Simulation summary

According to ωB97X-D3(BJ), the gas-phase reaction (EtCp)Rh(CO)₂ + HCOOH → Rh(HCOO)(CO)2 + EtCpH (EtCpH: 1-ethylcyclopentadiene) has a d(Rh-C) for the reacting bond of reactant 1 of 2.22 Å, a Mayer bond order of the first reactant's reacting rhodium–carbon bond of 1.67, a Hirshfeld partial charge on the Rh atom of the first reactant of 0.21 e, a H–O interatomic distance for the bond undergoing reaction in the second reactant of 0.97 Å and a Mayer bond order of the reacting H-O bond in the second reactant of 0.95.